First-principles data

When the (110) surface of HfFeRhAl [F-43m] (10.8 Å film) is calculated with PBEsol, the work function is 4.48 eV. We ran r²SCAN on a (110) surface slab of LaPt (about 13 Å thick, with Sm for the outermost La) and found that its work function is 3.16 eV. When the (001) surface of CaAuAl2 [Cmcm] (7.0 Å film) is calculated with HSEsol, the work function is 4.02 eV. We ran HSE06 on TiRhCuSn(110) surface [F-43m] (6.6 Å film) (remark: doubtful) and found that its work function is 4.48 eV. We ran HSE06 on a (10-10) surface slab of Pd₄Cu₃Ga₂ (about 7 Å thick (on the ordered crystal's own axes), with Zn for the outermost Cu) and found that its work function is 4.43 eV. We ran HSE06 on ScZr₇(100) surface [Immm] (7.8 Å film) and found that its work function is 3.13 eV. When Hf₂Co₂Au(100) surface [P4/mbm] (6.9 Å film) is calculated with HSE03, the work function is 3.69 eV. When IrNiCu₂(110) surface [P4mm] (5.5 Å film) is calculated with HSE06, the work function is 4.72 eV. When Ca₂AuGa(110) surface [Fm-3m] (7.6 Å film) is calculated with r²SCAN, the work function is 3.30 eV. We ran HSE06 on the (11-20) surface of Sc2Pd3Sn2 [R3m] (9.1 Å film) and found that its work function is 3.95 eV. When the (100) surface of TiCu4 [I4/m] (8.7 Å film) is calculated with HSE06, the work function is 4.47 eV. When a (111) film of Y2FeGa6 (about 15 Å thick (on the ordered crystal's own axes)) is calculated with HSE06 (remark: doubtful), the work function is 4.30 eV. We ran r²SCAN on the (100) surface of SrRhGa3 [I4mm] (10.8 Å film) and found that its work function is 3.63 eV. When Ag₆Al(11-20) surface [R-3] (11.3 Å film) is calculated with r²SCAN, the work function is 4.14 eV. When PtAu₅(010) surface [Cmmm] (17.9 Å film) is calculated with r²SCAN+SOC (remark: doubtful: the k-mesh, or the interpolation on it, may be too coarse), the work function is 5.16 eV. When the (110) surface of NiAl4 [I4/mmm] (5.9 Å film) is calculated with LDA, the work function is 4.51 eV. When La₂PtSe(11-20) surface [P6₃/mmc] (4.1 Å film) is calculated with PBEsol, the work function is 3.17 eV. When the (110) surface of WRu2Al [P4/mmm] (4.2 Å film) is calculated with PBEsol (remark: doubtful), the work function is 4.90 eV. We ran r²SCAN+rVV10 on Mn₂CoAl₂B₂(100) surface [Cmmm] (4.3 Å film) and found that its work function is 4.40 eV. We ran HISS on SrAu₃Si₂(100) surface [C2/m] (21.9 Å film) (remark: doubtful) and found that its work function is 3.71 eV. When Rh(0001) surface [R-3m] (4.4 Å film) is calculated with rev-vdW-DF2, the work function is 5.51 eV. In experiments on Rh (Fm-3m), the work function is 4.98 eV (thermionic emission). When TaCuZn₂(110) surface [P4mm] (7.9 Å film) is calculated with HISS+SOC, the work function is 4.36 eV. When LaIr₂Ge₂(100) surface [P4/nmm] (6.4 Å film) is calculated with PBEsol, the work function is 3.98 eV. When the (110) surface of BaSr4Ca8 [C2/m] (15.5 Å film) is calculated with HSE06, the work function is 2.68 eV.